[r2SCAN+rVV10] orthorhombic AuCu2Al (Pmmm, orthorhombic) (remark: doubtful: it includes the strain energy of another functional's geometry): formation energy = -0.19 eV atom⁻¹
[r2SCAN+D3(BJ)] In2Ga2STe2Se (Pm): formation energy = -0.54 eV atom⁻¹